First-principles data

At the r²SCAN+rVV10 level, a surface Ir atom (bonded to 9 Ir, and to C of the adsorbate; 0.1 Å above the adsorbate-free surface's top heavy atom) beside intact adsorbed CH3 on clean Ir(111) surface (surface concentration Γ = 0.98 nm⁻²) shows a shortest Ir-Ir bond distance of 2.73 Å, a maximum bond distance r_max(Ir–Ir) of 2.75 Å and a bond length between surface Ir and adsorbate C of 2.11 Å.